We ran hybrid DFT (HSE06) on KNaMnCl6 (P312) and found that its total magnetic moment per atom is 0.3 μB per atom.
When full-Heusler MnCo₂Si ((111) plane strained biaxially by -1%) is calculated with hybrid DFT (HSE06), the total magnetic moment per atom is 1.3 μB per atom. Measurements on unstrained MnCo2Si (full-Heusler, Fm-3m) find a saturation moment per atom of 1.27 μB (bulk).